Relaxed structures from a DFT study of these cases:
- a Se vacancy with added F near the interface of amorphous Al2O3 on monolayer WSe2
- a Se vacancy near the interface of amorphous Al2O3 on monolayer WSe2

They can include metastable forms and reference structures, such as a clean host or a free molecule. Learned potentials proposed many of the starting structures, and made any amorphous part.

A periodic cell (Al64FH8O100Se31W16, net moment 1 μB), relaxed in r2SCAN+rVV10:
220
Lattice="13.1978 0 0 0 11.4296 0 0 0 19.3007" pbc="T T T"
Se 0.739 0.685 1.54
Se 12.222 9.191 1.527
Se 3.987 0.679 1.59
Se 7.283 0.68 1.608
Se 10.588 0.684 1.604
Se 2.304 3.53 1.611
Se 5.625 3.533 1.619
Se 0.64 6.354 1.625
Se 3.966 6.364 1.589
Se 7.283 6.394 1.619
Se 2.314 9.228 1.585
Se 5.624 9.251 1.593
Se 8.912 9.294 1.609
Se 8.922 3.554 1.653
Se 12.147 3.565 1.697
Se 10.558 6.41 1.678
W 12.304 11.108 3.124
W 3.969 8.273 3.241
W 2.333 11.153 3.243
W 10.516 2.548 3.311
W 0.651 2.566 3.275
W 3.961 2.575 3.274
W 7.275 2.58 3.297
W 2.314 5.429 3.276
W 5.619 5.445 3.278
W 12.201 5.445 3.343
W 8.908 5.45 3.324
W 0.648 8.28 3.251
W 7.273 8.313 3.271
W 10.568 8.345 3.28
W 5.62 11.159 3.27
W 8.93 11.203 3.27
F 10.241 0.851 4.612
Se 0.625 0.65 4.884
Se 3.959 0.671 4.938
Se 7.274 0.673 4.949
Se 2.303 3.522 4.943
Se 5.605 3.535 4.948
Se 3.962 6.385 4.934
Se 2.322 9.229 4.893
Se 5.593 9.242 4.914
Se 8.924 9.301 4.928
Se 12.208 9.331 4.909
Se 8.905 3.528 4.991
Se 12.187 3.476 4.976
Se 0.673 6.394 4.958
Se 7.252 6.419 4.957
Se 10.557 6.447 4.974
H 1.456 8.132 7.11
H 1.728 11.193 7.097
H 9.548 6.307 7.44
O 12.327 0.655 7.666
H 7.464 8.572 7.738
O 6.981 9.416 7.792
O 9.718 10.35 7.763
O 1.491 10.576 7.803
O 1.401 2.262 7.896
O 9.456 5.493 7.942
O 1.342 7.71 7.975
Al 10.631 0.472 8.105
O 6.872 6.193 8.143
O 4.229 7.564 8.097
O 9.104 1.213 8.209
O 6.623 0.523 8.31
O 7.066 3.456 8.313
O 12.036 6.068 8.341
O 12.144 9.035 8.33
O 4.283 1.989 8.389
Al 12.971 2.233 8.44
O 11.656 3.297 8.362
Al 8.036 10.949 8.359
O 4.391 4.791 8.519
Al 5.328 8.991 8.478
O 4.23 10.359 8.595
Al 13.009 10.63 8.578
Al 5.372 3.352 8.692
Al 12.881 7.454 8.705
Al 10.919 4.805 8.837
Al 7.941 5.022 8.817
Al 5.362 6.363 8.887
Al 5.056 0.471 8.977
Al 2.737 7.389 9.023
Al 10.574 9.494 9.038
Al 2.609 2.063 9.063
Al 8.248 2.397 9.104
Al 2.455 10.333 9.363
O 9.307 3.76 9.538
O 11.361 11.081 9.651
O 2.294 5.906 9.833
O 5.929 8.073 9.822
O 9.758 8.255 9.869
O 2.705 0.532 10.009
O 0.728 10.142 10.018
O 8.36 10.536 10.098
O 13.156 1.777 10.213
Al 3.591 4.67 10.177
O 2.894 8.724 10.205
O 2.464 3.242 10.411
O 5.278 3.43 10.522
O 0.115 7.476 10.46
O 7.728 1.792 10.645
O 4.905 5.969 10.644
O 5.098 0.669 10.722
O 7.588 5.075 10.663
O 10.636 5.553 10.652
Al 11.956 0.768 11.145
Al 1 6.024 11.106
Al 8.518 9.008 11.112
Al 9.222 4.48 11.241
O 0.055 4.499 11.25
Al 10.688 7.3 11.276
Al 8.549 0.33 11.444
Al 13.179 9.253 11.37
Al 6.133 1.857 11.548
Al 0.901 2.839 11.49
Al 5.743 7.706 11.498
O 10.236 0.969 11.648
Al 6.011 4.792 11.585
Al 3.52 0.644 11.657
O 11.452 8.902 11.695
O 9.075 7.502 11.974
Al 2.99 8.707 11.995
O 6.891 8.973 12.022
O 10.436 3.514 12.155
Al 11.721 4.764 12.167
O 12.634 10.874 12.238
O 3.606 10.395 12.398
O 1.875 1.042 12.539
O 2.021 6.25 12.469
O 1.308 8.906 12.542
O 9.068 10.134 12.482
O 7.053 0.474 12.558
O 12.559 1.889 12.635
O 6.6 3.334 12.645
O 6.437 6.4 12.64
O 11.674 6.519 12.646
O 4.378 7.835 12.637
O 4.314 1.928 12.791
O 4.513 4.811 13.024
O 1.797 3.5 13.052
O 8.745 5.148 13.124
Al 10.827 10.044 13.064
Al 10.588 1.964 13.216
Al 8.1 6.787 13.159
Al 0.321 0.544 13.468
Al 7.367 9.698 13.605
Al 2.638 5.156 13.703
O 8.732 2.242 13.773
O 12.224 4.33 13.821
Al 5.003 6.515 13.809
Al 2.745 2.002 13.885
Al 5.202 3.257 13.915
Al 7.955 3.811 13.899
O 10.811 0.123 14.044
Al 7.511 1.042 14.144
Al 3.956 10.42 14.129
Al 11.818 7.112 14.28
Al 1.188 9.015 14.283
Al 0.49 3.598 14.361
O 7.897 8.077 14.351
O 10.982 8.733 14.367
O 5.587 10.001 14.62
O 0.502 10.593 14.701
O 0.951 1.91 14.845
O 3.568 6.241 14.833
O 2.887 9.146 14.843
O 7.937 10.913 14.792
O 3.344 0.503 14.86
O 6.146 1.855 14.931
O 3.668 3.245 14.949
O 6.558 4.358 14.862
O 0.223 7.688 14.94
O 10.993 2.365 14.972
O 1.415 4.955 15.028
Al 11.221 4.106 15.318
O 11.108 5.992 15.465
O 5.849 7.007 15.456
Al 10.652 0.698 15.73
O 9.413 4.221 15.908
Al 7.573 7.686 16.091
Al 10.576 8.993 16.112
O 12.812 3.657 16.241
Al 4.403 6.479 16.347
O 8.969 1.25 16.404
Al 5.779 10.194 16.401
O 12.26 0.571 16.534
O 9.424 7.753 16.522
O 9.942 10.525 16.538
Al 0.21 10.622 16.531
Al 8.25 10.958 16.545
Al 3.232 0.569 16.633
Al 0.3 1.9 16.641
Al 6.636 4.747 16.567
Al 6.096 1.815 16.706
Al 3.634 3.532 16.711
Al 0.898 4.867 16.705
Al 9.666 5.98 16.659
Al 3.041 9.009 16.663
Al 0.198 7.857 16.766
O 7.195 9.265 16.827
O 7.781 6.028 16.881
O 12.165 9.121 16.876
Al 8.987 2.869 17.015
O 4.86 4.843 16.993
O 1.355 9.22 17.004
O 4.082 10.434 16.963
O 6.607 0.2 17.084
O 1.527 0.548 17.063
O 4.344 1.922 17.16
O 7.171 3.153 17.263
O 2.042 3.686 17.348
O 3.749 7.65 17.367
O 0.383 6.318 17.466
O 10.511 5.509 18.128
O 10.275 2.899 18.201
H 11.41 5.85 18.207
O 12.849 2.199 18.394
H 11.854 2.407 18.36
H 10.463 3.859 18.374
H 0.074 2.891 18.919

A periodic cell (Al64FH8O100Se31W16, charge +1), relaxed in r2SCAN+rVV10:
220
Lattice="13.1978 0 0 0 11.4296 0 0 0 19.3007" pbc="T T T"
Se 10.461 0.866 1.512
Se 8.793 9.437 1.549
Se 0.573 0.814 1.59
Se 3.85 0.839 1.588
Se 7.156 0.841 1.557
Se 2.191 3.695 1.591
Se 5.508 3.694 1.591
Se 8.816 3.733 1.59
Se 12.07 3.754 1.627
Se 3.849 6.536 1.569
Se 0.532 6.562 1.603
Se 7.164 6.554 1.581
Se 10.448 6.594 1.626
Se 2.196 9.41 1.585
Se 5.5 9.418 1.569
Se 12.114 9.44 1.563
W 7.184 2.739 3.247
W 10.441 2.731 3.217
W 3.856 8.441 3.23
W 7.159 8.473 3.233
W 10.451 8.523 3.247
W 5.515 11.325 3.247
W 8.826 11.345 3.184
W 12.082 11.344 3.201
W 0.53 2.739 3.255
W 3.848 2.741 3.259
W 2.196 5.603 3.253
W 5.509 5.608 3.25
W 8.803 5.617 3.279
W 12.088 5.628 3.296
W 0.536 8.473 3.258
W 2.209 11.314 3.265
F 10.446 0.848 4.413
Se 0.513 0.839 4.898
Se 3.865 0.842 4.929
Se 7.21 0.837 4.902
Se 2.187 3.694 4.926
Se 5.518 3.693 4.915
Se 8.829 3.669 4.929
Se 12.063 3.666 4.931
Se 3.853 6.544 4.913
Se 0.55 6.562 4.933
Se 7.149 6.578 4.923
Se 10.442 6.617 4.937
Se 2.219 9.389 4.902
Se 5.496 9.409 4.894
Se 8.801 9.476 4.882
Se 12.079 9.489 4.914
H 1.478 8.202 7.168
H 1.728 11.289 7.214
H 9.579 6.284 7.476
O 12.334 0.603 7.674
H 7.473 8.468 7.779
O 7.004 9.323 7.782
O 9.742 10.284 7.766
O 1.505 10.557 7.808
O 1.432 2.157 7.883
O 9.489 5.443 7.929
O 1.378 7.681 7.977
Al 10.646 0.406 8.136
O 6.903 6.136 8.128
O 4.262 7.509 8.097
O 9.121 1.153 8.196
O 6.632 0.423 8.271
O 11.709 3.268 8.335
O 7.099 3.395 8.305
O 12.063 6.034 8.314
O 12.176 8.987 8.319
O 4.314 1.932 8.384
Al 12.999 2.177 8.443
Al 8.052 10.868 8.362
O 4.425 4.734 8.512
Al 5.351 8.936 8.492
O 4.243 10.297 8.595
Al 13.027 10.585 8.601
Al 5.404 3.294 8.697
Al 12.914 7.409 8.709
Al 10.958 4.765 8.831
Al 7.973 4.968 8.81
Al 5.397 6.307 8.887
Al 5.08 0.407 8.972
Al 2.772 7.338 9.027
Al 10.603 9.426 9.039
Al 2.642 2.004 9.064
Al 8.29 2.348 9.104
Al 2.475 10.277 9.378
O 9.348 3.708 9.53
O 11.383 11.017 9.661
O 2.313 5.851 9.817
O 5.963 8.012 9.827
O 9.785 8.191 9.869
O 2.73 0.478 10.014
O 0.751 10.08 10.029
O 8.384 10.474 10.099
O 13.178 1.72 10.21
Al 3.613 4.619 10.167
O 2.922 8.666 10.214
O 2.485 3.191 10.398
O 5.307 3.371 10.52
O 0.134 7.419 10.464
O 7.751 1.728 10.629
O 10.673 5.502 10.645
O 4.927 5.91 10.639
O 5.127 0.609 10.716
O 7.618 5.016 10.653
Al 1.029 5.97 11.103
Al 8.548 8.952 11.12
Al 11.982 0.718 11.159
Al 9.256 4.433 11.237
O 0.085 4.444 11.251
Al 10.72 7.246 11.282
Al 8.574 0.273 11.444
Al 0.005 9.197 11.384
Al 6.159 1.801 11.541
Al 0.929 2.783 11.494
Al 5.775 7.658 11.507
O 10.26 0.92 11.65
Al 6.037 4.738 11.581
Al 3.549 0.584 11.66
O 11.476 8.851 11.699
O 9.105 7.447 11.978
Al 3.014 8.639 12.007
O 6.922 8.922 12.029
O 10.465 3.463 12.152
Al 11.752 4.711 12.169
O 12.66 10.821 12.247
O 3.63 10.336 12.401
O 1.9 0.992 12.539
O 2.064 6.203 12.456
O 9.097 10.083 12.484
O 7.08 0.427 12.554
O 12.588 1.838 12.634
O 6.627 3.278 12.638
O 6.47 6.345 12.637
O 4.412 7.78 12.645
O 1.332 8.85 12.552
O 11.701 6.465 12.652
O 4.342 1.872 12.788
O 1.829 3.45 13.05
O 4.545 4.757 13.024
O 8.775 5.093 13.12
Al 10.855 9.994 13.071
Al 10.612 1.915 13.223
Al 8.131 6.733 13.165
Al 0.349 0.494 13.474
Al 7.397 9.642 13.614
Al 2.673 5.109 13.697
O 8.76 2.192 13.783
O 12.252 4.278 13.823
Al 5.04 6.458 13.812
Al 2.774 1.95 13.884
Al 5.228 3.203 13.913
Al 7.972 3.756 13.877
O 10.839 0.075 14.049
Al 7.534 0.992 14.139
Al 3.985 10.367 14.13
Al 11.849 7.062 14.285
Al 1.215 8.969 14.291
Al 0.523 3.551 14.359
O 7.93 8.023 14.358
O 11.014 8.684 14.373
O 5.616 9.95 14.626
O 0.529 10.546 14.712
O 0.976 1.861 14.847
O 3.602 6.19 14.834
O 2.914 9.095 14.848
O 7.965 10.868 14.795
O 3.368 0.451 14.861
O 6.171 1.804 14.93
O 3.696 3.192 14.949
O 6.591 4.307 14.858
O 0.254 7.639 14.949
O 11.024 2.316 14.979
O 1.446 4.912 15.021
Al 11.254 4.06 15.321
O 11.149 5.947 15.479
O 5.887 6.946 15.463
Al 10.681 0.648 15.735
O 9.466 4.179 15.94
Al 7.608 7.634 16.101
Al 10.608 8.942 16.117
O 12.847 3.614 16.243
Al 4.434 6.431 16.349
O 9.009 1.202 16.428
Al 5.808 10.147 16.405
O 9.456 7.704 16.536
O 9.971 10.473 16.542
Al 0.237 10.574 16.54
Al 8.281 10.912 16.547
Al 3.257 0.523 16.633
O 12.284 0.523 16.554
Al 0.32 1.854 16.638
Al 6.667 4.703 16.561
Al 6.124 1.768 16.704
Al 3.665 3.487 16.709
Al 0.935 4.828 16.697
Al 9.707 5.933 16.677
Al 3.071 8.961 16.665
Al 0.228 7.808 16.77
O 7.224 9.216 16.834
O 7.817 5.976 16.898
O 12.194 9.072 16.891
Al 9.015 2.825 17.025
O 4.893 4.795 16.996
O 1.386 9.173 17.017
O 4.11 10.389 16.97
O 6.638 0.154 17.09
O 1.552 0.509 17.076
O 4.372 1.875 17.163
O 7.199 3.107 17.265
O 2.078 3.658 17.358
O 3.782 7.603 17.372
O 0.412 6.269 17.477
O 10.279 2.879 18.244
O 10.566 5.487 18.158
H 11.486 5.789 18.172
H 11.863 2.407 18.348
O 12.86 2.202 18.398
H 10.473 3.845 18.385
H 0.085 2.948 18.844

A periodic cell (Al64FH8O100Se31W16, net moment 1 μB), relaxed in r2SCAN+rVV10:
220
Lattice="13.1978 0 0 0 11.4296 0 0 0 19.3007" pbc="T T T"
Se 0.337 0.761 1.638
Se 3.637 0.799 1.604
Se 6.948 0.8 1.562
Se 10.257 0.822 1.554
Se 1.972 3.648 1.618
Se 5.298 3.652 1.608
Se 8.619 3.682 1.596
Se 0.319 6.521 1.617
Se 3.635 6.497 1.586
Se 6.953 6.512 1.59
Se 10.239 6.555 1.643
Se 1.985 9.371 1.607
Se 5.29 9.379 1.586
Se 8.589 9.402 1.559
Se 11.904 9.423 1.603
Se 11.86 3.698 1.651
W 10.225 2.673 3.24
W 6.95 8.429 3.243
W 8.62 11.319 3.193
W 0.314 2.693 3.287
W 3.639 2.699 3.277
W 6.983 2.695 3.256
W 1.982 5.563 3.271
W 5.3 5.568 3.262
W 8.592 5.577 3.289
W 11.881 5.589 3.312
W 0.336 8.422 3.281
W 3.647 8.402 3.251
W 10.241 8.484 3.265
W 2.01 11.27 3.29
W 5.306 11.287 3.262
W 11.844 11.313 3.271
Se 0.32 0.793 4.926
Se 7.013 0.802 4.911
Se 8.621 3.623 4.94
Se 11.843 3.622 4.946
Se 1.979 3.655 4.946
Se 5.316 3.652 4.925
Se 3.644 6.501 4.928
Se 6.939 6.536 4.934
Se 10.229 6.577 4.947
Se 2.012 9.349 4.926
Se 5.295 9.369 4.91
Se 8.595 9.446 4.884
Se 11.876 9.424 4.935
Se 3.664 0.805 4.951
Se 0.341 6.514 4.96
F 10.442 0.726 5.586
H 1.474 8.358 7.198
Al 10.527 0.443 7.282
H 1.644 0.078 7.371
H 9.599 6.359 7.525
O 12.239 0.605 7.731
O 9.756 10.268 7.675
H 7.506 8.484 7.761
O 7.028 9.332 7.791
O 1.484 10.667 7.838
O 1.411 2.066 7.894
O 9.521 5.5 7.947
O 1.395 7.769 7.965
O 9.151 1.138 8.076
O 6.923 6.12 8.13
O 4.292 7.499 8.071
O 6.659 0.412 8.294
O 7.155 3.384 8.278
O 11.82 3.39 8.284
O 12.082 6.131 8.267
O 12.197 9.066 8.269
O 4.336 1.924 8.371
Al 8.11 10.898 8.351
Al 12.956 2.156 8.455
O 4.452 4.703 8.488
Al 5.375 8.932 8.48
O 4.263 10.293 8.579
Al 5.455 3.272 8.683
Al 12.914 7.508 8.692
Al 13.001 10.644 8.694
Al 11.026 4.84 8.804
Al 8.011 4.959 8.796
Al 5.414 6.294 8.88
Al 5.098 0.4 8.975
Al 8.39 2.338 9.037
Al 2.789 7.373 8.988
Al 10.647 9.595 9.047
Al 2.658 1.998 9.053
Al 2.493 10.296 9.367
O 9.415 3.714 9.49
O 2.304 5.88 9.752
O 5.965 7.993 9.82
O 9.944 8.275 9.892
O 11.558 10.905 9.854
O 2.792 0.489 10.023
Al 3.59 4.65 10.107
O 0.829 10.064 10.056
O 8.512 10.484 10.073
O 13.195 1.733 10.222
O 2.978 8.669 10.198
O 2.506 3.21 10.365
O 5.419 3.314 10.493
O 0.113 7.437 10.462
O 7.858 1.718 10.573
O 7.673 5.005 10.638
O 10.737 5.519 10.631
O 4.93 5.856 10.614
O 5.191 0.597 10.72
Al 1.043 5.995 11.07
Al 8.671 8.966 11.11
Al 12.017 0.681 11.153
Al 9.324 4.435 11.196
O 0.121 4.461 11.249
Al 10.822 7.272 11.278
Al 8.672 0.287 11.421
Al 0.04 9.241 11.412
Al 6.265 1.806 11.471
Al 0.94 2.795 11.487
Al 6.072 4.722 11.542
Al 5.851 7.708 11.511
Al 3.613 0.591 11.664
O 10.323 0.936 11.697
O 11.562 8.829 11.844
O 9.171 7.437 11.938
Al 3.068 8.649 11.984
O 7.015 8.951 11.999
O 10.512 3.473 12.145
Al 11.794 4.719 12.177
O 12.732 10.84 12.304
O 2.125 6.186 12.399
O 3.695 10.337 12.395
O 7.176 0.446 12.521
O 9.176 10.085 12.496
O 1.962 0.976 12.556
O 6.689 3.268 12.613
O 6.525 6.361 12.594
O 4.47 7.789 12.624
O 1.394 8.847 12.554
O 12.659 1.864 12.655
O 11.741 6.454 12.675
O 4.378 1.878 12.789
O 1.876 3.449 13.033
O 4.613 4.751 13.006
O 8.83 5.102 13.114
Al 8.193 6.736 13.132
Al 10.93 10 13.124
Al 10.682 1.932 13.237
Al 0.415 0.51 13.489
Al 7.51 9.654 13.589
Al 2.722 5.108 13.662
O 8.824 2.211 13.8
Al 8.015 3.76 13.837
O 12.297 4.28 13.829
Al 5.097 6.451 13.776
Al 2.828 1.951 13.881
Al 5.28 3.187 13.884
O 10.903 0.085 14.089
Al 7.599 1.002 14.117
Al 4.048 10.373 14.123
Al 0.573 3.549 14.343
Al 11.897 7.087 14.295
O 8.004 8.024 14.336
Al 1.277 8.987 14.291
O 11.059 8.696 14.434
O 5.683 9.964 14.61
O 0.6 10.562 14.739
O 6.647 4.303 14.835
O 3.655 6.194 14.798
O 2.979 9.103 14.848
O 8.037 10.883 14.787
O 3.432 0.452 14.864
O 6.228 1.798 14.911
O 1.048 1.876 14.863
O 3.755 3.196 14.936
O 11.086 2.331 14.998
O 1.5 4.917 14.996
O 0.311 7.662 14.953
Al 11.317 4.076 15.338
O 5.949 6.943 15.425
O 11.219 5.965 15.498
Al 10.753 0.669 15.765
O 9.548 4.198 15.977
Al 7.672 7.639 16.08
O 12.909 3.631 16.25
Al 10.672 8.953 16.169
Al 4.493 6.435 16.311
O 9.076 1.215 16.444
Al 5.874 10.157 16.384
Al 6.726 4.711 16.533
Al 8.346 10.929 16.542
Al 3.327 0.528 16.634
O 12.361 0.551 16.585
O 9.51 7.715 16.561
O 10.034 10.488 16.578
Al 0.311 10.595 16.561
Al 6.189 1.775 16.684
Al 0.406 1.884 16.659
Al 3.729 3.49 16.69
Al 1.002 4.84 16.677
Al 9.773 5.945 16.693
Al 3.14 8.97 16.659
Al 0.301 7.825 16.775
O 7.283 9.221 16.812
O 7.871 5.984 16.88
O 12.266 9.086 16.928
Al 9.075 2.84 17.037
O 4.95 4.804 16.969
O 1.46 9.188 17.027
O 4.181 10.394 16.969
O 6.701 0.162 17.077
O 1.628 0.526 17.095
O 4.44 1.884 17.154
O 7.253 3.118 17.247
O 2.136 3.651 17.331
O 3.853 7.602 17.346
O 0.508 6.284 17.47
O 10.631 5.511 18.179
H 11.549 5.814 18.202
O 10.318 2.89 18.277
O 12.948 2.248 18.419
H 11.953 2.438 18.381
H 10.517 3.853 18.417
H 0.173 2.981 18.887

A periodic cell (Al64FH8O100Se31W16, charge -1), relaxed in r2SCAN+rVV10:
220
Lattice="13.1978 0 0 0 11.4296 0 0 0 19.3007" pbc="T T T"
Se 10.521 1.109 1.338
Se 3.895 1.118 1.529
Se 7.223 1.115 1.472
Se 2.248 3.976 1.526
Se 5.554 3.974 1.513
Se 8.881 3.985 1.5
Se 12.125 4 1.539
Se 3.902 6.817 1.507
Se 7.216 6.834 1.495
Se 0.594 6.852 1.529
Se 10.505 6.875 1.522
Se 2.251 9.697 1.527
Se 5.552 9.699 1.492
Se 8.855 9.726 1.456
Se 12.166 9.737 1.492
Se 0.625 1.072 1.558
W 8.964 0.231 3.072
W 12.04 0.23 3.117
W 10.496 2.891 3.102
W 7.217 8.759 3.143
W 2.267 0.157 3.216
W 5.574 0.173 3.167
W 0.588 3.015 3.183
W 3.905 3.025 3.194
W 7.236 3.016 3.15
W 2.247 5.881 3.187
W 5.571 5.884 3.174
W 8.87 5.895 3.174
W 12.132 5.907 3.192
W 3.914 8.726 3.162
W 0.589 8.761 3.188
W 10.502 8.795 3.154
Se 0.51 1.115 4.829
Se 7.321 1.117 4.796
Se 8.908 3.913 4.801
Se 12.087 3.92 4.81
Se 5.589 3.97 4.837
Se 0.581 6.839 4.849
Se 3.915 6.823 4.836
Se 7.225 6.858 4.835
Se 10.492 6.888 4.846
Se 2.271 9.66 4.842
Se 5.567 9.693 4.815
Se 8.884 9.8 4.778
Se 12.093 9.8 4.828
Se 3.933 1.123 4.866
Se 2.236 3.97 4.858
F 10.533 1.506 5.933
H 1.732 11.056 7.103
H 1.351 8.186 7.258
H 9.543 6.196 7.457
Al 10.806 1.425 7.58
H 7.45 8.689 7.558
O 9.476 9.886 7.702
O 12.389 0.59 7.812
O 6.85 9.423 7.765
O 1.495 10.474 7.833
O 9.47 5.359 7.925
O 1.485 2.271 7.982
O 1.309 7.558 7.992
O 6.85 5.969 8.132
O 4.226 7.44 8.108
O 11.575 2.983 8.238
O 12.159 8.878 8.217
O 9.299 0.999 8.329
O 7.069 3.286 8.287
O 4.353 1.851 8.419
O 12.112 5.788 8.353
Al 8.174 10.816 8.387
O 6.831 0.571 8.464
Al 5.317 8.862 8.511
Al 13.092 2.089 8.551
O 4.358 4.659 8.559
O 4.299 10.291 8.631
Al 12.955 10.489 8.637
Al 5.387 3.255 8.725
Al 12.812 7.289 8.692
Al 10.886 4.623 8.835
Al 7.953 4.822 8.795
Al 5.37 6.233 8.898
Al 10.582 9.46 8.926
Al 5.191 0.371 9.01
Al 2.724 7.282 9.02
Al 2.698 1.966 9.125
Al 8.153 2.092 9.053
Al 2.479 10.242 9.379
O 9.311 3.563 9.47
O 2.259 5.816 9.848
O 5.956 7.906 9.813
O 11.53 10.747 9.808
O 9.975 8.206 9.963
O 0.795 9.947 10.014
O 2.716 0.433 10.056
Al 3.558 4.596 10.213
O 2.96 8.613 10.197
O 8.377 10.403 10.159
O 13.161 1.685 10.292
O 2.511 3.133 10.481
O 5.349 3.277 10.541
O 13.167 7.313 10.479
O 10.653 5.374 10.646
O 7.807 1.703 10.724
O 7.619 4.907 10.652
O 4.913 5.824 10.662
O 5.143 0.549 10.754
Al 11.962 0.537 11.12
Al 0.95 5.904 11.118
Al 8.623 8.873 11.123
Al 9.237 4.275 11.199
O 0.055 4.347 11.273
Al 10.792 7.187 11.3
Al 13.174 9.185 11.402
Al 8.592 0.202 11.473
Al 5.786 7.574 11.502
Al 6.191 1.737 11.575
Al 0.916 2.695 11.568
Al 6.045 4.646 11.588
Al 3.556 0.537 11.686
O 10.284 0.791 11.711
O 9.13 7.343 11.963
Al 3.025 8.606 11.986
O 11.538 8.744 11.962
O 6.947 8.815 12.023
O 10.443 3.34 12.15
Al 11.711 4.601 12.184
O 12.772 10.791 12.242
O 3.631 10.283 12.417
O 2.009 6.089 12.462
O 1.343 8.756 12.537
O 7.087 0.327 12.586
O 1.908 0.942 12.574
O 6.463 6.256 12.637
O 4.402 7.707 12.626
O 9.084 9.972 12.553
O 12.591 1.782 12.721
O 6.625 3.203 12.679
O 11.671 6.336 12.688
O 4.337 1.803 12.828
O 4.526 4.678 13.04
O 1.81 3.375 13.097
O 8.77 5.001 13.139
Al 8.138 6.641 13.145
Al 10.645 1.81 13.239
Al 10.794 9.85 13.197
Al 0.357 0.421 13.494
Al 7.428 9.552 13.601
Al 2.633 5.027 13.711
O 8.756 2.096 13.809
O 12.212 4.181 13.846
Al 5.014 6.377 13.797
Al 2.769 1.88 13.925
Al 5.225 3.129 13.935
Al 7.988 3.675 13.93
O 10.859 11.382 14.109
Al 7.534 0.897 14.172
Al 3.97 10.294 14.15
Al 11.804 6.976 14.309
Al 1.196 8.88 14.276
Al 0.485 3.455 14.388
O 7.926 7.918 14.363
O 10.935 8.561 14.493
O 5.594 9.866 14.643
O 0.524 10.458 14.734
O 3.569 6.123 14.823
O 7.954 10.763 14.826
O 3.356 0.371 14.894
O 0.99 1.785 14.901
O 6.569 4.213 14.885
O 2.894 9.017 14.852
O 6.163 1.706 14.956
O 10.995 2.218 15.016
O 3.694 3.116 14.978
O 1.416 4.829 15.045
O 0.219 7.567 14.955
Al 11.218 3.967 15.336
O 11.108 5.851 15.507
O 5.857 6.863 15.453
Al 10.67 0.554 15.779
O 9.393 4.091 15.897
Al 7.572 7.541 16.102
O 12.813 3.534 16.249
Al 10.576 8.842 16.224
Al 4.405 6.346 16.336
O 8.974 1.105 16.437
Al 5.784 10.055 16.416
O 12.281 0.439 16.58
Al 6.627 4.608 16.583
O 9.408 7.612 16.603
O 9.949 10.387 16.615
Al 0.23 10.49 16.563
Al 8.255 10.813 16.58
Al 3.238 0.432 16.666
Al 6.101 1.669 16.726
Al 0.322 1.781 16.685
Al 3.636 3.393 16.732
Al 0.902 4.731 16.714
Al 9.655 5.842 16.684
Al 3.051 8.876 16.666
Al 0.215 7.723 16.783
O 7.192 9.118 16.845
O 7.771 5.883 16.903
O 12.181 8.981 16.945
Al 8.972 2.737 17.003
O 4.851 4.715 17.005
O 1.371 9.084 17.029
O 4.089 10.298 16.987
O 6.612 0.056 17.114
O 1.538 0.415 17.116
O 4.351 1.787 17.186
O 7.166 3.016 17.28
O 2.03 3.524 17.351
O 3.759 7.514 17.363
O 0.398 6.182 17.482
O 10.27 2.825 18.167
O 10.502 5.39 18.164
H 11.413 5.709 18.207
H 11.778 2.345 18.302
H 10.444 3.793 18.339
O 12.78 2.148 18.389
H 13.157 2.88 18.899
